Computed values

## AuCo₂Mn (Pmm2), (110) face, 4.3 Å thick
DFT-PBE results
work function: 4.64 eV

## Al₈Co₃ (C2/m), (100) face, 12.1 Å thick
DFT (r2SCAN) results
work function: 4.10 eV

## ordered W₀.₅Mo₀.₅Si₂ (C2/m), (100) face, 15.6 Å thick
AM05 results
work function: 4.37 eV

## S₄SnZr, Ga(Sn) center in a sheet, x_Ga = 25%
MS2 results
work function: 6.97 eV

## CaF2-type cobalt disilicide, (111) face, 12.4 Å thick
DFT-PBEsol results
work function: 4.98 eV
experimental value: CoSi2 (Fm-3m): work function = 4.62 eV (polycrystal)

## β1-NiZn, (110) face, 7.7 Å thick
DFT-PBE results
work function: 4.47 eV

## GeSiW (Cmmm), (100) face, 9.2 Å thick
DFT-PBEsol results
work function: 4.50 eV

## ordered In₀.₅Ga₀.₅N (R3̄m), (101̄0) face, 5.5 Å thick
DFT (r2SCAN) results
work function: 4.98 eV

## FeAsS (iron sulfarsenide) (P2₁/c), (010) face, 8.4 Å thick
DFT-PBEsol results
remark: doubtful
work function: 4.80 eV

## AsPTe₃, Te(P)⁰ center in a sheet, calculated in a cell of 30 atoms
DFT-PBE results
work function: 3.95 eV

## Al₂CuRu (P4/mmm), (110) face, 6.4 Å thick
DFT-PBE results
work function: 4.71 eV

## MnPtSb, (110)-oriented film, t ≈ 11 Å, outermost Mn atoms replaced with Cu
DFT-PBE results
work function: 4.64 eV

## CrLiRu₂ (Fm3̄m), (110) face, 8.2 Å thick
DFT-PBE results
remark: doubtful
work function: 3.74 eV

## CoNiGeSi3, (11-20) film, about 8 Å thick, with Pd for the outermost Co
DFT (LDA) results
work function: 4.81 eV

## NbS2 (P63/mmc), sheet, 1 layer
PBE+D3(BJ) results
work function: 6.06 eV

## I₄LaSr, (001)-oriented film, t ≈ 9 Å, outermost I atoms replaced with P
DFT-PBE results
work function: 4.29 eV